MoO2F⁻(g) → MoO2(g) + F⁻(g) was studied in ωB97M-V//ωB97X-D3(BJ) (remark: not checked against measurements), where its dissociation energy at 0 K equals 4.85 eV.
the gas-phase dissociation SiMe(OMe)⁻ → Si(OMe)⁻ + CH3 was studied in ωB97M-V//ωB97X-D3(BJ) (remark: not checked against measurements; more diffuse functions might bind the anion more; the ion is at best metastable), where its dissociation energy at 0 K equals 2.86 eV.